DFT results

Sn6S2SeTe3 in C2/m, #12 by GGA-PBEsol → mean atomic volume 27.6 Å3/atom
LiTiPdAl in F-43m, #216, on the lattice of LiZrPdAl by HSE → calculated bandgap 0.88 eV